[HSE06 at r²SCAN's lattice] β-N4Si3 (P63/m), C_N-C_Si pair, charge 0, Cs symmetry, local vibrational mode: the highest of 3, in a phonon gap (remark: its lab check passed, but had no case like this; may lie within the host's longitudinal optical band): harmonic wavenumber = 815 cm⁻¹
[HSE06 (relaxed in HSE06)] O interstitial in an amorphous In-Ga mixed oxide (In:Ga = 1:1 by moles of metal), at a site where it rests at charge 0 as a peroxide ion, with O bonded to Ga at 1.89 Å, In at 2.21 Å, and O bonded to In at 2.15 Å, Ga at 2.27 Å, In at 2.37 Å (remark: a learned potential made the glass; not checked against measurements, and a related check on crystals missed; one site in one model): effective Hubbard correlation energy U of the defect = -0.29 eV
[harmonic transition-state theory on r²SCAN+rVV10//rev-vdW-DF2] elementary step 1,3-cyclohexadiene* → cyclo[CH2CHCHCHCHCH]* + H* over Mo(111), chd: 1,3-cyclohexadiene (remark: the same calculation in rev-vdW-DF2 missed its lab check on barriers): log10 of the forward rate coefficient in s⁻¹ at 200 °C = 11.0, log10 of the forward rate coefficient in s⁻¹ at 300 °C = 11.4, log10 of the forward rate coefficient in s⁻¹ at 400 °C = 11.6, log10 of the reverse rate constant in s⁻¹ at 300 °C, per site at unit coverages = 8.0, log10 of the reaction probability per gas-surface collision at 300 °C = 0.0
[DD-PBE0 on HSE06 geometries] hafnon (HfO4Si), N_O, charge 0, spin 1/2, about Cs symmetry, nucleus: O with 1 Si at 1.62 Å and 2 Hf at 2.11 to 2.26 Å, 2.81 Å from the atom with the most spin, mean of 2 alike (remark: the sign means little, as η is near 1): e²qQ/h for ¹⁷O = 2.70 MHz
[LAK on r²SCAN geometries] amorphous indium gallium zinc oxide with an atomic ratio of In:Ga:Zn = 2:1:2, In atom (bonded to 4 O; 3.45 Å from the defect) at an O vacancy holding one H (charge -1; as H on metal; the missing O was bonded to 1 In, 1 Ga and 1 Zn; nearest metals Ga at 1.9 Å, Zn at 1.9 Å, In at 2.2 Å, In at 3.5 Å and Ga at 3.5 Å) (remark: such values missed their lab check, which had only other elements; a learned potential made the glass; it may ionize in a larger cell; metals trap two of the electrons, and in HSE06 such forms are almost never as stable as charge +1): indium-115 quadrupolar coupling C_Q = 320 MHz
[BEEF-vdW on rev-vdW-DF2 geometries] bare rutile TiO2(110), ordered monolayer of the thiol C12H26S (R-SH → RS* + H*, R = dodecyl, H* on a surface anion) (remark: not checked against measurements; sensitive to the slab's thickness; a small difference, which magnifies errors; at one density or more, protons moved, so the layer isn't quite the equation's product): grafting energy per additional molecule between grafting densities of 2.61 and 3.49 nm⁻² (negative = favourable) = -1.1 eV
[r²SCAN] Ag (Fm-3m), substitutional V on the Ag site at the (111) intrinsic stacking fault: Bader charge of V at the site nearest the fault plane = 0.94 e, d_min(V–X) at the site nearest the fault plane, X = any neighboring atom = 2.894 angstrom, Bader charge of V far from the fault = 0.94 e, dNN(V) far from the fault = 2.892 angstrom, relaxation volume far from the fault = -0.8 Å^3
[r²SCAN+rVV10] mono-H-terminated Si(111), one H per top-layer Si, etch step (*Si)SiF3 + HCl(g) → *SiH + SiClF3(g) (HCl breaking the last Si-Si back bond; once the site has reacted with 2 HF), periodic surface cell, 1.15 nm² in area (remark: not checked against measurements): ΔE_ads before reaction (negative if bound) = -0.19 eV, lowest reaction energy found among the sites, separated reactants to separated products = -1.17 eV
[B3LYP-D4/C-PCM with no outer waters] aqueous [Cd(NO3)2(H2O)4], pentagonal bipyramidal, singlet, ligand bound by 3 O; ligand, in any protonation state: nitrate: minimum Cd–O_ligand bond length = 2.443 angstrom, longest bond length from Cd to the ligand's O = 2.550 Å, shortest Cd–OH2 bond length = 2.324 angstrom, maximum Cd–O(water) bond length = 2.355 angstrom
[TASK on r²SCAN geometries] Si3Ge (space group P-4m2) in which Ga replaces 2.08% of the Si atoms (7.5×10²⁰ cm⁻³), ordered alloy, periodic array of neutral dopants, site beside 2 Si and 2 Ge, at the undoped r2SCAN lattice, site symmetry mm2, no spin-orbit coupling (remark: not checked against measurements; another form is close in energy, and other methods may prefer it): εv − εF = 0.302 eV, CBM position above EF = 1.003 eV
[GGA-PBEsol] S occupying an Al site at the coincidence-site-lattice Σ9 (221)[1-10] symmetric tilt boundary in CsCl-type NiAl, A = 0.74 nm² per solute (remark: not checked against measurements): minimum segregation energy over all sites, relative to a substitutional site in bulk NiAl (negative if bound) = -1.45 eV
[GGA-PBEsol] ZrO2 (Pca2₁) doped with Ce at 6.25% of the cation sublattice, ε_biax = +2%, (111) film, one Zr30Ce2O64 SQS, monodomain, axes: 1 long, 3 along P (P = 0 in fluorite) (remark: not checked against measurements): piezoelectric modulus e33 = -1.56 C/m², piezoelectric modulus e31 = -2.31 C/m², piezoelectric modulus e32 = -2.02 C/m², piezoelectric modulus e15 = -0.35 C/m², piezoelectric modulus e24 = 0.82 C/m²
[r²SCAN+rVV10 with PBEsol's Born charges and ε∞] NaNbO3 in its perovskite form, stress-free, space group Cc, pseudocubic axes a ≤ b ≤ c, single domain at 0 K and fixed strain (remark: this method missed its lab check; functionals give different space groups; the cell is polar, so this may be a frozen ferroelectric's response): static εr (E ∥ a) = 42.6, b-axis static k value = 41.6, static relative permittivity along the c axis = 41.6
[GGA-PBEsol] OZn (P63mc), hexagonal wurtzite, shear plane (11-20), shear direction [0001], cell otherwise free to deform (remark: the same calculation in r2SCAN missed its lab check; in r2SCAN an instability sets in before the peak): ideal shear strength (first maximum of the true stress) = 9.83 GPa
[CCSD(T)//ωB97X-D3(BJ)] gas-phase ion-pair formation e⁻ + BH2(iPr) → BH(iPr)⁺ (rearranged) + H⁻ + e⁻ (remark: not checked against measurements): minimum energy thermochemically required for the reaction at 0 K = 10.40 eV
[r²SCAN] α-quartz O2Si, H_i-O_i pair, charge 0, C1 symmetry, local vibrational mode: the highest of 2, mainly a stretch of O-H: anharmonic fundamental frequency in the independent-mode approximation = 3337 cm⁻¹, ν_anh(0→2) = 6454 cm⁻¹, anharmonic fundamental ν01 after H → D isotopic substitution = 2474 cm⁻¹, ν(H)/ν(D) (anharmonic) = 1.349, relative anharmonic shift from the harmonic wavenumber = -5.7 %
[ωB97M-V//ωB97X-D3(BJ)] gas-phase dissociation Si(OH)(OMe)3⁺ → Si(OMe)3⁺ + OH (remark: not checked against measurements): reaction energy for dissociation at 0 K = 2.20 eV
[HSE06 (partly with r²SCAN force constants) + T-matrix and Boltzmann transport] α-Ga2O3, Mg_Ga, charge state -1, free-carrier scattering neglected, defect concentration 1 × 10²⁰ cm⁻³, directionally averaged (remark: the same calculation in r2SCAN missed its lab check on dopants that give free carriers): phonon thermal conductivity at 300 K with the defect's mass mismatch but unchanged force constants = 14.4 W/(m K)
[r²SCAN] the Σ21 (541)[-111] symmetric tilt grain boundary in bcc Fe (remark: this method missed its lab check; r2SCAN probably overstates its magnetism): excess energy of the grain boundary per unit area = 1.222 J m-2, boundary excess volume Vxs per unit area = 0.17 angstrom
[r²SCAN] amorphous Ga-Zn oxide (Ga:Zn = 1:1), Zn atom (neighbours O at 1.94 and 2.05 Å; H at 1.63 Å; nearest metal Ga at 2.54 Å; 1.63 Å from the defect) at an O vacancy holding one H (charge 0; as H on metal; the missing O was bonded to 1 Ga and 3 Zn; nearest metals Zn at 1.7 Å, Zn at 2.0 Å, Ga at 2.2 Å, Zn at 2.7 Å and Ga at 3.3 Å) (remark: a learned potential made the glass; this form is never the stable one in HSE06): s-like net spin within the atom's PAW radius = 0.034 electrons, spin-up minus spin-down p occupancy of the atom's PAW sphere = 0.062 electrons, local d spin magnetization in the PAW sphere = 0.013 electrons
[r²SCAN on rescaled PBEsol geometries] Co (Fm-3m), freestanding 0.4-nm-thick (111)-oriented thin film, 2 monolayers: max. site magnetic moment = 1.89 Bohr magnetons, net total of the atom-resolved magnetic moments (2-atom cell) = 3.78 Bohr magnetons
[r²SCAN+rVV10//rev-vdW-DF2] reaction Ni(CH2CHCH2)(Cp)* + H* → Ni(CH2CHCH2)* + CpH* on Si-terminated NiSi2(111) (remark: this method puts whole depositions too far uphill): ΔE_rxn (species adsorbed separately) = -1.62 eV
[PBE0-D3(BJ)//ωB97X-D3(BJ)] gas-phase silylation reaction SnCl4 + SiHCl3 → Sn(SiCl3)Cl3 + HCl (remark: not checked against measurements): activation enthalpy at 298 K relative to the separated reactants on the singlet surface = 193.3 kJ mol⁻¹
[r²SCAN + T-matrix and Boltzmann transport] C (Fd-3m), Cd_C, charge state -2, free-carrier scattering neglected, defect concentration 1 × 10²⁰ cm⁻³, T = 300 K, RTA (remark: this method missed its lab check on dopants that give free carriers): 50% accumulation frequency of the lattice thermal conductivity = 12 THz, cutoff phonon mean free path for 50% accumulation of κ_lat = 140 nm
[ωB97M-V//ωB97X-D3(BJ)] gas-phase fragmentation of the LaOF⁻ anion to F⁻ and neutral LaO (remark: not checked against measurements; the ion may have a lower form): reaction energy for dissociation at 0 K = 3.54 eV
[r²SCAN+rVV10] polar orthorhombic (Pca21) HfO2 with Zr on 25% of the cation sites, with the dopants filling adjacent cation planes in turn, normal to the polar phase's a axis, stress-free, Hf24Zr8O64 cell, lowest unconstrained path found for polarization reversal in 32 formula units: transition-state volume per cation = 33.01 Å^3, calculated band gap (at the transition state) = 4.66 eV
[scalar-relativistic ωB97M-V] isolated neutral Ne–Ne diatomic system, lowest-lying state found, measured from the free-atom dissociation limit (remark: the same calculation in r2SCAN missed its lab check on noble gases' repulsion below 80 eV): interatomic potential energy U(r) at r = 0.8 Å = 66.04 eV, interatomic potential energy U(r) at r = 0.9 Å = 50.37 eV, interatomic potential energy U(r) at r = 1 Å = 36.04 eV, interatomic potential energy U(r) at r = 1.1 Å = 23.70 eV, interatomic potential energy U(r) at r = 1.2 Å = 15.08 eV, interatomic potential energy U(r) at r = 1.3 Å = 9.528 eV
[B3LYP-D4/C-PCM] the first transition state in the aqueous cleavage of the Si-H bond of SiH(SiH3)2-H (a cluster model of silicon) by HF2⁻, 2 further explicit waters, etchant at 1 mol/L, associative path; at this point: Si-F forms: silicon–hydrogen separation along the bond to the leaving group = 1.532 angstrom, absolute value of the imaginary frequency = 94 cm⁻¹, internuclear distance of the nascent Si–F bond = 2.264 angstrom, angle of the bond being formed to the leaving-group bond = 178 deg
[RPBE//rev-vdW-DF2] elementary step Ir(CH2CHCH2)(CO)3* + * → Ir(CO)3* + CH2CHCH2* on Ir(211) (remark: this method puts whole depositions too far uphill): ΔE_rxn (species adsorbed separately) = -2.78 eV
[PBEsol on rescaled r²SCAN geometries] CoSi2 (Fm-3m), freestanding 0.71-nm-thick (100)-oriented thin film, 5 atomic layers, Si-terminated on both sides, ordered Cl adlayer of 7.1 atoms/nm² on the top surface, T = 300 K, transport along [011] (remark: not checked against measurements): ballistic electrical conductance per unit transverse length = 6.76 G₀/nm, conductance per unit cross-section in the ballistic limit = 0.740 ×10¹⁵ S/m², ballistic conductance per unit area relative to bulk = 0.920, σ/σ_bulk (same constant τ) = 0.750, ballistic conductance normalized to the clean-film value in the same crystallographic direction = 0.998
[r²SCAN-D4//PBE0-D3(BJ)] the gas-phase reaction Mn(thd)2 → Mn(thd) + thd, thd: 2,2,6,6-tetramethyl-3,5-heptanedionato (remark: not checked against measurements): enthalpy of bond dissociation at 298 K = 435.8 kJ mol⁻¹
[r²SCAN+rVV10//rev-vdW-DF2] reaction Ti(CH3CH(CH3)OH)(CH3CH(CH3)O)2(NH2)* → Ti(CH3CH(CH3)O)2(NH2)* + CH3CH(CH3)OH* on N/Ti-terminated TiN(100) (remark: the same calculation in rev-vdW-DF2 missed its lab check): activation energy (Ea) relative to the adsorbed reactant state = 0.63 eV